First-principles data

AM05 predicts that Mg$_6$SSe$_5$ (space group P3m1) has a V/N of 26 Å³ per atom.

PBEsol predicts that Sn3N4 (space group P31c) has a V/N of 17 Å³ per atom.